Simulation summary

SnMgO2, two-dimensional structure by PET-MAD-S 1.6 (machine-learned potential) -> lowest optical-branch frequency at the BZ center (negative for an imaginary mode) 200.4 cm⁻¹
TiSn3S4Se4 (C2/m), +2% biaxial strain in the (010) plane by r2SCAN meta-GGA -> first-shell S bond distance (max.) 2.607 Å, strain perpendicular to the (010) plane -1.035 %
VMoH (Cm) by PET-OMat-S (machine-learned potential) -> atomic volume 10.6 A^3/atom
H2MnFeO4 (Pmc2_1), at 4 GPa by r2SCAN meta-GGA -> first-shell O bond distance (max.) 1.984 Å, relative volume change -2.875 %
Mg3SnO (Pm-3m) by SevenNet-l3i5 (machine-learned potential) -> polycrystalline shear modulus in the Voigt-Reuss-Hill approximation 30.60 GPa, Hill Young's modulus E_H 82.21 GPa, elastic stiffness constant C11 125.0 GPa, elastic stiffness constant C12 68.68 GPa, elastic stiffness constant C44 32.34 GPa
SiGe (Imm2), -2.25% biaxial strain in the (100) plane, other dimensions held by PET-OMAD-S (machine-learned potential) -> lowest optical-branch frequency at the BZ center (negative for an imaginary mode) 88.30 cm⁻¹
Hf2S3Se (P3m1), at 4 GPa by optB88-vdW (remark: doubtful: the gap is so narrow that the bands may be inverted) -> electron effective mass 0.46 m₀
Fe2CoPd5 (P4/mmm), +0.75% biaxial strain in the (100) plane by PET-OMat-S (machine-learned potential) -> strain energy 1.460 meV/atom, average of the two in-plane principal stresses (tension taken as positive) 2.192 GPa